Crystal & Space group & Functional & Lowest optical phonon frequency at Γ (imaginary shown as negative) [cm^-1] \\
\hline
CaLa$_2$Ga & P4mm, No. 99 & PET-MAD-S 1.6 (machine-learned potential) & 60.77 \\